Computed values

compound & symmetry & system & functional & molecular CH4 adsorption energy (DFT, r2SCAN) [eV] \\
\hline
ordered Ta0.5Nb1.5O3(10-11) surface & R-3 & - & r²SCAN & -0.23 \\
Zn12ScZrTi4O7N11(010) surface & Pc & - & r²SCAN & -0.37 \\
Ti2TaO6(110) surface & P42/mnm & - & r²SCAN & -0.18 \\
TiVGe(001) surface & P4/nmm & - & r²SCAN & -0.18 \\
CaRh2O4(130) surface & Cmcm & - & r²SCAN & -0.27 \\
Cr3Ta9S16(0001) surface & P-3m1 & - & r²SCAN & -0.49 \\
Ba3GeO(100) surface & Pnma & - & r²SCAN & -0.10 \\
RhCuAs(100) surface & Pnma & - & r²SCAN & -0.10 \\
Y3Zr2PbSn2 & Cmcm & (001) surface & r²SCAN & -0.22 \\
Ba2RhTaO6(100) surface & Fm-3m & - & r²SCAN & -0.25 \\
SrCa2SiO5 & P-4c2 & (112) surface & r²SCAN & -0.17 \\
Ho7FeI12(11-20) surface & R-3 & - & r²SCAN & -0.16 \\
HfNiSi(101) surface & Pnma & - & r²SCAN & -0.30 \\
Rh5Bi8(100) surface & P-1 & - & r²SCAN & -0.34 \\
tetragonal strontium titanate(100) surface & - & - & r²SCAN & -0.15 \\
ScCoGe(101) surface & Pnma & - & r²SCAN & -0.21 \\